First-principles data

1. Co1 Cu1 Ir1 Ni1 in P3m1: r2SCAN DOS within ~0.2 eV of EF 0.755 states/eV per atom, Fermi velocity averaged over the Fermi surface 3.947 10⁵ m/s, spin polarization near the Fermi level -51.51 %, largest atomic spin magnetic moment 2.048 Bohr magnetons
2. Au3 Co1 Sn4 in P-3m1: BLYP DOS within ~0.2 eV of EF 0.440 states/eV per atom
3. Au1 Ir3 in I4/mmm: PBEsol DOS within ~0.2 eV of EF 1.082 states/eV per atom, Fermi velocity averaged over the Fermi surface 3.920 10⁵ m/s
4. Co2 Fe3 Mn3 Ni2 in P4mm: mBEEF DOS within ~0.2 eV of EF 0.800 states/eV per atom, spin polarization near the Fermi level -18.24 %, largest atomic spin magnetic moment 3.317 Bohr magnetons